{"formula": "cyclo[C(CH3)CH2CH2CHCH] surface species on iridium (100)", "xc": "r2SCAN+rVV10//rev-vdW-DF2", "remark": "the same calculation in rev-vdW-DF2 missed its lab check", "energy of formation from CH4(g) and H2(g) [eV]": 3.99}
{"formula": "MoCl adsorbed on Si-terminated Mo3Si(110) precovered with 5.9 O per nm²", "case": "1.35 nm² cell", "xc": "rev-vdW-DF2", "remark": "this method missed its lab check on clean surfaces", "E_f [reference phases: Mo(s), HCl(g), H2(g)] [eV]": -0.95, "ΔE_ads relative to the clean surface (positive = weaker adsorption) [eV]": -0.16}
{"formula": "V_Ga near the interface of an Al2O3 layer on the As-terminated In0.5Ga0.5As(001) surface", "case": "8.3 Å into the In0.5Ga0.5As from interface 1, the upper As-terminated (001) face of In0.5Ga0.5As against Al2O3, at a site bonded to 4 As, Fermi level at the VBM of In0.5Ga0.5As, against α-Ga", "xc": "HISS", "remark": "one site in one model; not converged with the cell's size; a broken-symmetry spin state; a hybrid's energy for a metal is a doubtful reference; not checked against measurements", "formation energy (q = -1) [eV]": 4.73}
{"formula": "interstitial C near the interface of SiO2 on 4H-SiC(1-100)", "case": "1.0 Å into the amorphous SiO2 from interface 2, bonded to 1 C + 1 O at charge +2, bonded to 1 C + 1 O + 1 Si at charge -2, Fermi level at the VBM of 4H-SiC, against graphite", "xc": "r²SCAN", "remark": "one site in one model; includes a wider rearrangement of the stack; the defect moves or rebonds away from this site; not converged with the cell's size; not checked against measurements", "formation energy (q = 0) [eV]": 1.09}
{"formula": "NH2* on Ru(10-15) at an acac precoverage of 1.8 nm⁻²", "case": "1.69 nm² cell, acac: acetylacetonate", "xc": "rev-vdW-DF2", "remark": "this method missed its lab check on clean surfaces", "energy of formation from NH3(g) and H2(g) [eV]": -1.38}
{"formula": "O_i near the a-HfO2/a-Al2O3 interface", "case": "5.5 Å into the amorphous Al2O3 from interface 1, bonded to 1 Al + 1 O at charge +1, bonded to 3 Al at charge -2, Fermi level at the VBM of amorphous HfO2, against O2 molecules", "xc": "HSE06", "remark": "one site in one model; not converged with the cell's size; not checked against measurements", "formation energy (q = -2) [eV]": 4.87}
{"formula": "Ir(CH2CHCH2) adsorbed on Si-terminated IrSi(011) (axes b < a < c) carrying 15.3 preadsorbed Si per nm²", "case": "1.57 nm² cell", "xc": "RPBE//rev-vdW-DF2", "remark": "the same calculation in rev-vdW-DF2 missed its lab check on clean surfaces; the surface itself rearranges; an adsorbed state may be short-lived; the layer is metastable", "E_f [reference phases: Ir(s), CH4(g), H2(g)] [eV]": 1.27, "ΔE_ads relative to the clean surface (positive = weaker adsorption) [eV]": -1.83}
{"formula": "adsorbed Al(C2H5)2 on Al-terminated Ni2Al3(10-11)", "xc": "optB88-vdW//rev-vdW-DF2", "remark": "the same calculation in rev-vdW-DF2 missed its lab check", "E_f [reference phases: Al(s), CH4(g), H2(g)] [eV]": 1.63}
{"formula": "COOH adsorbed on the (321) face of molybdenum already covered with 2.4 cyclopentadienyl ligands per square nanometer", "case": "1.67 nm² cell", "xc": "optB88-vdW//rev-vdW-DF2", "remark": "the same calculation in rev-vdW-DF2 missed its lab check on clean surfaces; the layer has a lower arrangement that the search missed", "formation energy referenced to gas-phase H2O, CH4 and H2 [eV]": 0.62}
{"formula": "V_O near the orthorhombic Hf0.5Zr0.5O2(100)/amorphous Al2O3 interface", "case": "5.9 Å into the orthorhombic Hf0.5Zr0.5O2 from interface 1, at a site bonded to 1 Hf + 2 Zr, Fermi level at the VBM of orthorhombic Hf0.5Zr0.5O2, against O2 molecules", "xc": "r²SCAN", "remark": "one site in one model; not checked against measurements", "formation energy (q = +1) [eV]": 3.25, "formation energy (q = 0) [eV]": 6.62, "formation energy (q = -1) [eV]": 10.86, "formation energy (q = -2) [eV]": 15.07}
{"formula": "SiH3 adsorbed on Si-terminated CoSi2(111) precovered with 0.7 iPr-dad per nm²", "case": "1.49 nm² cell, iPr-dad: 1,4-diisopropyl-1,4-diazabutadiene", "xc": "r2SCAN+rVV10//rev-vdW-DF2", "remark": "the same calculation in rev-vdW-DF2 missed its lab check on clean surfaces", "energy of formation from SiH4(g) and H2(g) [eV]": -1.14}
{"formula": "Ru(PF3) on Ru/Si-terminated RuSi(110) (CsCl type) with 6.2 P/nm² precoverage", "case": "0.97 nm² cell", "xc": "RPBE//rev-vdW-DF2", "remark": "the same calculation in rev-vdW-DF2 missed its lab check on clean surfaces", "formation energy ΔE_f with respect to solid ruthenium and gaseous HF, PH3 and H2 [eV]": -1.39, "ΔE_ads relative to the clean surface (positive = weaker adsorption) [eV]": -0.85}
{"formula": "Ni(CH2CHCH2)Cp adsorbed on Ni-terminated δ-Ni2Si(100) (axes b < a < c) precovered with 22.9 Ni per nm²", "case": "1.05 nm² cell", "xc": "rev-vdW-DF2", "remark": "this method missed its lab check on clean surfaces", "formation energy referenced to the Ni(allyl)Cp molecule in the gas phase [eV]": -3.97, "ΔE_ads relative to the clean surface (positive = weaker adsorption) [eV]": -0.72}
{"formula": "PH2 adsorbed on Al/Cu-terminated θ-CuAl2(101)", "xc": "RPBE//rev-vdW-DF2", "remark": "the same calculation in rev-vdW-DF2 missed its lab check", "energy of formation from PH3(g) and H2(g) [eV]": -0.40}
{"formula": "interstitial H near the interface of orthorhombic HfO2(100) on amorphous SiO2", "case": "1.5 Å into the amorphous SiO2 from interface 2, bonded to 1 O at charge +1, bonded to 1 Hf + 1 Si at charge -1, Fermi level at the VBM of orthorhombic HfO2, against H2 molecules", "xc": "r²SCAN", "remark": "one site in one model; not checked against measurements", "formation energy (q = +1) [eV]": -3.43}
{"formula": "H_i near the HfO2/InAs(001) interface with In termination", "case": "7.1 Å into the InAs from interface 2, the lower cation-terminated (001) face of InAs against HfO2, bonded to 1 As at charge +1, bonded to 1 In at charge -1, Fermi level at the VBM of InAs, against H2 molecules", "xc": "HISS", "remark": "one site in one model; not checked against measurements", "formation energy (q = 0) [eV]": 1.88}
{"formula": "As on Si's site near the interface of SiO2 on Si0.75Ge0.25(001) strained to Si", "case": "1.2 Å into the amorphous SiO2 from interface 1, at a site bonded to 4 O, Fermi level at the VBM of Si0.75Ge0.25, against grey As and Si", "xc": "HSE06", "remark": "one site in one model; includes a wider rearrangement of the stack; the defect moves or rebonds away from this site; not checked against measurements", "formation energy (q = -1) [eV]": 5.82}
{"formula": "In substituting for Hf near the a-HfO2/a-In3GaZn2O8 interface", "case": "2.1 Å into the amorphous HfO2 from interface 1, at a site bonded to 8 O, Fermi level at the VBM of amorphous In3GaZn2O8, against tetragonal In and hcp Hf", "xc": "HISS", "remark": "one site in one model; a hybrid's energy for a metal is a doubtful reference; not checked against measurements", "formation energy (q = +1) [eV]": 6.66, "formation energy (q = 0) [eV]": 8.31, "formation energy (q = -1) [eV]": 9.52}
{"formula": "O vacancy close to the GaN(0001)/Al2SiO5 interface", "case": "2.5 Å into the amorphous Al2SiO5 from interface 2, the N face, (000-1), of GaN against Al2SiO5, at a site bonded to 1 Al + 1 Si, Fermi level at the VBM of GaN, against O2 molecules", "xc": "HISS", "remark": "one site in one model; a nearby site is lower; a lower state of another sort isn't counted; not converged with the cell's size; a lower structure may be missing; not checked against measurements", "formation energy (q = +2) [eV]": 0.34}
{"formula": "interstitial F in a non-crystalline In-Ga-Zn mixed oxide (In:Ga:Zn = 5:1:6 by moles of metal)", "case": "mean over 3 sites with 2 Zn around the defect's anion, Fermi level at the conduction band minimum, against ½F2", "xc": "HSE06", "remark": "a learned potential made the glass; not checked against measurements", "defect formation energy, q = -1 [eV]": -2.90}
{"formula": "CH3CC/HfN(100) with mixed Hf/N termination", "xc": "r2SCAN+rVV10//rev-vdW-DF2", "remark": "the same calculation in rev-vdW-DF2 missed its lab check", "energy of formation from CH4(g) and H2(g) [eV]": 3.72}
{"formula": "cyclo[C(CH2CH3)CH2CH2CH2CH2] adsorbed on Rh(100)", "xc": "optB88-vdW//rev-vdW-DF2", "remark": "the same calculation in rev-vdW-DF2 missed its lab check", "energy of formation from CH4(g) and H2(g) [eV]": 4.30}
{"formula": "interstitial H in amorphous In-Hf-O with an In/Hf atomic ratio of 5/1", "case": "mean over 8 sites with 3 In around the hydroxyl's O, Fermi level at the conduction band minimum, against ½H2", "xc": "HSE06", "remark": "a learned potential made the glass; not checked against measurements", "defect formation energy, q = +1 [eV]": -0.67}
{"formula": "N on O's site near the interface of amorphous HfO2 on amorphous InGa3Zn2O8", "case": "1.1 Å into the amorphous HfO2 from interface 1, at a site bonded to 3 Hf, Fermi level at the VBM of amorphous InGa3Zn2O8, against N2 molecules and O2 molecules", "xc": "HSE06", "remark": "one site in one model; not checked against measurements", "formation energy (q = 0) [eV]": 5.38, "formation energy (q = -1) [eV]": 7.49}
{"formula": "O_i near the a-HfO2/a-InGaZn4O7 interface", "case": "0.1 Å into the amorphous HfO2 from interface 2, bonded to 1 O at charge +2, bonded to 2 Hf + 1 In at charge -2, Fermi level at the VBM of amorphous InGaZn4O7, against O2 molecules", "xc": "HSE06", "remark": "one site in one model; not checked against measurements", "formation energy (q = +2) [eV]": -1.93, "formation energy (q = +1) [eV]": -0.98, "formation energy (q = 0) [eV]": 0.74}
{"formula": "As on Si's site near the interface of pseudomorphic Si0.75Ge0.25 on Si(001)", "case": "2.1 Å into the Si0.75Ge0.25 from interface 1, at a site bonded to 4 Si, Fermi level at the VBM of Si0.75Ge0.25, against grey As and Si", "xc": "HISS", "remark": "one site in one model; not checked against measurements", "formation energy (q = +1) [eV]": -0.47}
{"formula": "F dopant at the O site of amorphous Ga-Zn-O with cation ratio Ga:Zn = 1:2", "case": "at an O site originally bonded to Ga at 1.77 Å, Zn at 1.90 Å, Zn at 1.96 Å, Fermi level at the conduction band minimum, against ½F2 and ½O2", "xc": "HISS", "remark": "a learned potential made the glass; not checked against measurements; one site in one model; the ion has left its site, so it's more like an interstitial near a neutral vacancy", "defect formation energy, q = -1 [eV]": 0.14}
{"formula": "interstitial Cl in amorphous Ga-Zn-O with an Ga/Zn atomic ratio of 2/1", "case": "at a site where it rests at charge -1 as a chloride ion, with Cl bonded to Zn at 2.28 Å, Zn at 2.71 Å, Zn at 2.82 Å, Fermi level at the conduction band minimum, against ½Cl2", "xc": "r²SCAN", "remark": "a learned potential made the glass; not checked against measurements; one site in one model", "defect formation energy, q = -1 [eV]": -1.38}
{"formula": "near-interface V_O in a ZrO2/SiO2/Si(001) heterostructure", "case": "0.8 Å into the amorphous SiO2 from interface 3, the second interface of SiO2 with ZrO2, at a site bonded to 1 Si + 2 Zr, Fermi level at the VBM of Si, against O2 molecules", "xc": "HSE06", "remark": "one site in one model; not converged with the cell's size; not checked against measurements", "formation energy (q = +2) [eV]": 5.21}
{"formula": "SiH3SiH2 on Si-terminated NbSi2(10-12) with a preadsorbed CH3O density of 7.8 × 10¹⁴ cm⁻²", "case": "1.53 nm² cell", "xc": "r2SCAN+rVV10//rev-vdW-DF2", "remark": "the same calculation in rev-vdW-DF2 missed its lab check on clean surfaces; the surface itself rearranges; an adsorbed state may be short-lived", "energy of formation from SiH4(g) and H2(g) [eV]": 0.71}
{"formula": "interstitial H near the interface of amorphous Al2O3 on β-Ga2O3(-201)", "case": "5.0 Å into the β-Ga2O3 from interface 2, bonded to 1 O at charge +1, bonded to 2 Ga at charge -1, Fermi level at the VBM of β-Ga2O3, against H2 molecules", "xc": "HSE06", "remark": "one site in one model; not checked against measurements", "formation energy (q = +1) [eV]": -3.07, "formation energy (q = -1) [eV]": 5.46}
{"formula": "amorphous InGaZnO4 with one O atom replaced by F", "case": "at an O site originally bonded to Ga at 1.82 Å, Zn at 2.01 Å, In at 2.11 Å, Fermi level at the conduction band minimum, against ½F2 and ½O2", "xc": "HISS", "remark": "a learned potential made the glass; not checked against measurements; one site in one model; includes a lasting rearrangement of the glass", "defect formation energy, q = +1 [eV]": -0.49}